Computed values

Compound	Case	Functional	Remark	¹⁷O NMR quadrupolar coupling parameter C_Q [MHz]
reduced-density amorphous InGaZnO4 (ρ = 5.53 g cm⁻³)	O atom (bonded to 1 In, 1 Ga and 1 Zn; 3.65 Å from the defect) at interstitial H (charge -1; as H on metal; nearest metals Zn at 1.8 Å, In at 1.9 Å, Ga at 2.6 Å, Zn at 2.7 Å and Ga at 3.4 Å)	LAK on r²SCAN geometries	such values missed their lab check; a learned potential made the glass; usually not the lowest form at this charge	3.93